Simulation summary

Formula	Space group	Case	experiment	Functional	Result
Ag2S (100)	Cmcm	slab thickness = 9.3 Å	Ag2S (P21/c): electron affinity 3.66 eV	DFT (PBE)	EA 4.22 eV
Al2Cu (001)	P2/m	slab thickness = 19.7 Å	-	DFT (LDA)	mean density of states in a window of roughly ±0.2 eV centred on EF 0.341 states/eV per atom